Calculated properties

* ScCr2Te4 in C2/m, (001) surface, 6.1 Å film: LDA computed band gap E_g 0.00 eV
* ScSbS3 in P21/m: r²SCAN+rVV10 computed band gap E_g 0.85 eV